1. Am1 F2 (Pnma, #62): r2SCAN meta-GGA formation enthalpy -3.77 eV per atom
2. TaVO5 (Pnma), F on O's site: a hydrogen-like model (on r2SCAN's band mass) (remark: a hydrogen-like estimate) E$_{C}$ − E$_{D}$ of the dopant (HSE06) 0.03 eV, deepest defect energy level above the VBM or below the CBM, whichever is closer (DFT-HSE06) 0.03 eV
3. Mg1 Ru2 Zr1 (110) (Fm$\bar{3}$m, #225): r2SCAN meta-GGA vacuum work function 4.29 eV
4. UHf3C4 (Cmmm): DFT (PBEsol) atomic volume 12.9 Å^3/atom
5. Ba1 H1 Lu1 O2 (P4/mmm, #123): r2SCAN meta-GGA formation enthalpy -2.64 eV per atom
6. Ti(SO4)(OH)2 (Pnma): r2SCAN meta-GGA atomic volume 11.0 Å^3/atom
7. Cu1 N1 Ta2 (P6$_{3}$/mmc, #194): r2SCAN meta-GGA bulk modulus K 225 GPa
8. Hg1 S2 Sr1 (Pnnm, #58): r2SCAN meta-GGA atomic volume 28.2 Å^3/atom
9. B5As4P (R3m), interstitial H: the study of a defect (r2SCAN, against HSE06's band edges) mid-gap defect formation energy in the most favourable chemical-potential limit 3.09 eV
10. Ag1 Lu1 S2 (0001) (R$\bar{3}$m, #166): r2SCAN meta-GGA specific surface energy 0.40 J/m^2
11. Al3 N8 Ta1 W3 (P6$_{3}$/mmc, #194): r2SCAN meta-GGA ρ$_{calc}$ 10.68 g cm⁻³, ΔE vs. competing phases 113 meV atom⁻¹, atomisation energy per atom 6.39 eV per atom
12. H$_{2}$Si$_{2}$C$_{2}$O (0001) (P$\bar{3}$m1, #164): r2SCAN+rVV10 specific surface energy 0.15 J/m^2
13. K$_{4}$P$_{2}$O$_{6}$·4H$_{2}$O (Cc, #9): r2SCAN meta-GGA bulk modulus K 34 GPa
14. Cu2 Nd1 O4 (C2/c, #15): r2SCAN meta-GGA (remark: 4f levels left out) computed energy band gap 0.42 eV
15. Cr1 N4 V1 Zr2 (R$\bar{3}$m, #166): r2SCAN meta-GGA maximum atomic magnetic moment μ$_{max}$ 2.19 μB, magnetization 0.00 T, abs(P(E$_{F}$)) 0.00 %, FM stabilisation energy against the most favourable competing order -74 meV per magnetic atom
16. W4Ir4In3Ga (P-43m), (100) surface: DFT (PBEsol) specific surface energy 2.28 J/m^2
17. MgCrZr2N4 (I4/mmm): r2SCAN meta-GGA formation enthalpy -1.47 eV per atom
18. rock salt strontium monoxide: r2SCANh formation enthalpy -2.97 eV per atom [experimental value: formation enthalpy = -138.64 kcal/mol, or -3.006 eV/atom]
19. InSBr (R3m): HSE06+D3 computed minimum direct energy gap 3.26 eV, computed band gap including spin-orbit coupling 3.03 eV, ρ$_{calc}$ 4.98 g cm⁻³, ΔE vs. competing phases 3 meV atom⁻¹
20. zinc metagermanate (ZnGeO$_{3}$) (P3$_{1}$12, #151), (0001) slab: the study of adsorption in HSE06+D4 (starting from r2SCAN's structures) (remark: at this coverage) E$_{ads}$(H) from HSE06+D4 1.27 eV
21. WC-type ZrS (P-6m2), (10-10) surface: r2SCAN+rVV10 specific surface energy 1.86 J/m^2
22. C1 Hf2 N4 (P$\bar{3}$m1, #164): HSE06 hybrid DFT computed minimum direct energy gap 3.90 eV, computed band gap including spin-orbit coupling 3.56 eV
23. Cs2 O12 W3 Zr1 (P4$_{3}$32, #212): r2SCAN meta-GGA atomic volume 15.8 Å^3/atom
24. Mo1 O6 Y2 (P321, #150): r2SCAN+U ρ$_{calc}$ 5.19 g cm⁻³, ΔE vs. competing phases 51 meV atom⁻¹
25. Hg1 In1 Li1 S2 Se2 Zn1 (P1, #1): r2SCAN+rVV10 E$_{b}$ (hydrogenic donor) 19.4 meV, donor Bohr radius 33.1 Å, static dielectric constant for point-charge screening 11.2
26. Ga6 K2 Sb4 Sn7 (111) (F$\bar{4}$3m, #216): r2SCAN+rVV10 (remark: may be polar) specific surface energy 0.63 J/m^2
27. Ge3 O14 Ti1 Y4 (R$\bar{3}$m, #166), neutral O vacancy (V$_{\mathrm{O}}$), O-rich regime: r2SCAN meta-GGA formation energy E$_{f}$ 5.30 eV
28. O6 Te1 Zr2 (P2$_{1}$, #4): r2SCAN meta-GGA shear modulus G 53 GPa, Young's modulus 131 GPa
29. Ba2BiAlS5 (Pnma), Mg on Al's site: the study of a defect (r2SCAN+rVV10, against HSE06's band edges, with one trapped carrier's self-interaction removed) mid-gap defect formation energy in the most favourable chemical-potential limit 0.21 eV
30. W3Te2Se4 (Cmcm): HSE06 hybrid DFT computed minimum direct energy gap 1.66 eV
31. Al2 Au2 Pr1 (P4/nmm, #129): r2SCAN meta-GGA (remark: 4f levels left out) computed energy band gap 0.00 eV
32. Ni2PtTe2 (P21/m): r2SCAN meta-GGA net magnetization 0.00 μ_B/atom